DFT results

cubic CoAl7 [Fm-3m, No. 225], constrained to the CoPd7 lattice by DFT-HSE06 (remark: doubtful) → lowest zone-centre optic mode frequency (negative when imaginary) 125.7 cm^-1
trirutile zinc tantalate, uniaxial strain ∥ [001]: +3%, transverse dimensions constant by DFT-HSE06 → computed bandgap energy 4.38 eV [expt.: unstrained ZnTa2O6 (Pbcn): band gap = 4.36 eV]
trigonal BaRuAsO6 [P312, No. 149] by BLYP (remark: not the ground state) → N(E) within ~0.2 eV of E_F 0.399 states/eV per atom, degree of spin polarisation around E_F 56.92 %, maximum atom-resolved spin moment 1.581 μB
LaCuSnS3 [P21/m] by DFT-r2SCAN (remark: doubtful: it relaxed to a cell whose proportions differ from the given one's by over 8%) → static dielectric constant 17.5
tetragonal CdHfSb [P4/nmm, No. 129], constrained to the ZnHfSb lattice by DFT-r2SCAN → lowest zone-centre optic mode frequency (negative when imaginary) 78.30 cm^-1
AgSF6 [Fm-3m] by DFT (LDA) → volume per atom 16.0 Å³ per atom
orthorhombic PtRh2Zn [Cmmm, No. 65] by DFT (LDA) → computed bandgap energy 0.00 eV
Cd3ZnSe3Te [Cm], at 1.5 GPa by DFT-PBEsol → volume per atom 27.2 Å³ per atom
hexagonal cadmium selenide by DFT-HSE06 → computed bandgap energy 1.55 eV [expt.: band gap = 1.75 eV (wurtzite, 298 K)]
tetragonal HgZnGe2Bi4 [I-4, No. 82] by SevenNet-l3i5 (machine-learned potential) → volume per atom 35.2 Å³ per atom
tetragonal RuWO4 [I41md, No. 109] by DFT-PBEsol → volume per atom 10.8 Å³ per atom
tetragonal Ti2Pt2InSb [I-42d, No. 122] by PET-OMat-S (machine-learned potential) → formation energy -0.76 eV/atom
cubic Ba4O3 [P-43m, No. 215], (111) in-plane biaxial strain of +3.6%, no out-of-plane cell relaxation by DFT (LDA) (remark: doubtful: the gap is so narrow that the bands may be crossed or inverted) → computed bandgap energy 0.02 eV
orthorhombic LaYW2N6 [Amm2, No. 38] by DFT-r2SCAN → orientationally averaged electronic relative permittivity ε_r,∞ 7.485, orientationally averaged refractive index in the long-wavelength limit 2.736
hexagonal Sc2MoB6 [P6/mmm, No. 191] by DFT-r2SCAN → formation energy -0.83 eV/atom
trigonal IrPt2Al2 [P-3m1, No. 164], under 5 GPa by sX-LDA → computed bandgap energy 0.00 eV
cubic Sc4Fe3Ru [Im-3m, No. 229] by PBEsol+SOC → net magnetic moment μ 0.33 μ_B/atom
Y2SbSe [C2/m] by PET-OMat-S (machine-learned potential) → volume per atom 27.0 Å³ per atom
orthorhombic ScGa2AlN4 [Pmm2, No. 25], +2% axial strain in the [100] direction by SevenNet-l3i5 (machine-learned potential) → strain-induced change in total energy 3.246 meV/atom, σ (uniaxial, tension positive) 4.214 GPa
orthorhombic TiGeO4 [Cmmm, No. 65], under 15 GPa by DFT-PBEsol → volume per atom 9.4 Å³ per atom
cubic ScPtCuIn [F-43m, No. 216], constrained to the ScPtPdIn lattice by WC → N(E) within ~0.2 eV of E_F 0.534 states/eV per atom, Fermi velocity averaged over the Fermi surface 5.623 10⁵ m/s
cubic AlIn3P4 [P-43m, No. 215], -3% axial strain in the [111] direction by DFT-PBEsol (remark: without LO-TO splitting) → highest optical phonon frequency at Γ 413 cm^-1
rhombohedral Ga2N [R-3m, No. 166] by GFN1-xTB (tight binding) → lowest zone-centre optic mode frequency (negative when imaginary) 38.29 cm^-1
orthorhombic vanadium monohydride (VH) [Cccm, No. 66] by DFT-r2SCAN → EPC constant λ 0.292, average distance an electron travels between collisions at room temperature 9.894 nm
tetragonal BaMgTiSe4 [P4/nbm, No. 125] by DFT (LDA) (remark: doubtful: it includes the strain energy of another functional's geometry) → formation energy -1.35 eV/atom
tetragonal Mg2CoPtSb2 [P-4m2, No. 115] by r2SCAN-L → volume per atom 19.5 Å³ per atom
tetragonal Ba3SiSe5 [I4/mcm, No. 140] by mBEEF → direction-averaged hole mass m_h (harmonic mean) 0.642 m_0
cubic LiRh2Ge [Fm-3m, No. 225], constrained to the LiCu2Ge lattice by DFT-PBEsol → EPC constant λ 0.115, average distance an electron travels between collisions at room temperature 33.92 nm
cubic LiZrPtGa [F-43m, No. 216], +4.5% equibiaxial strain in (001) by PET-MAD-S 1.6 (machine-learned potential) → strain-induced change in total energy 20.89 meV/atom, average in-plane stress (σ_xx + σ_yy)/2 (tensile > 0) 5.167 GPa
orthorhombic PdAg [Pmmn, No. 59] by DFT-HSE06 → N(E) within ~0.2 eV of E_F 0.273 states/eV per atom, Fermi velocity averaged over the Fermi surface 7.170 10⁵ m/s
monoclinic Ga3N2Sb [Cm, No. 8] by r2SCAN+SOC → N(E) within ~0.4 eV of E_F 0.166 states/eV per atom
MgRhCu2 [I-4m2], on the lattice of MgAgCu2 by DFT (LDA) → N(E) within ~0.2 eV of E_F 0.581 states/eV per atom, Fermi velocity averaged over the Fermi surface 4.343 10⁵ m/s